DFT results

Within r²SCAN+rVV10, the neutral Cd vacancy (VCd) in Cd$_4$BeS$_5$ [#82] (Cd-rich) is found to have an E$_{form}$ of 3.98 eV.
Within DFT-r2SCAN, PrPt$_3$Cu$_2$(21$\bar{3}$2) surface [#191] is found to have an E$_{vac}$ − E$_F$ of 4.25 eV.
Within DFT-r2SCAN, cristobalite-type BAsO$_4$(100) surface is found to have a γ$_{surf}$ of 0.66 J/m².
ordered MgTe$_{0.8}$Se$_{0.2}$ [#156] was studied in evGW0 from r²SCAN, where its smallest direct gap from eigenvalue self-consistent GW0 equals 3.73 eV.